Computed values

dicyanogen (space group Pbca, orthorhombic), at 2 GPa | RS-DDH | computed energy gap: 7.63 eV
MoPt2-type VPt2 (space group Immm, orthorhombic), -1% biaxial strain in the (001) plane | MEAM (force field) | lowest optical phonon frequency at Γ (imaginary shown as negative): 110.9 cm^-1